DFT results

Q: What does r²SCAN+rVV10 give for trigonal LaPtI (P-3m1)?
A: The hole eff. mass (directional harmonic avg.) is 0.752 m0.